DFT results

HSE06 gives Na3LiCl4 [Pm-3m] (remark: doubtful: it includes the strain energy of another functional's geometry) an energy of mixing ΔE_mix (reference states: LiCl and NaCl, both in space group Fm-3m) of 24.06 meV atom⁻¹.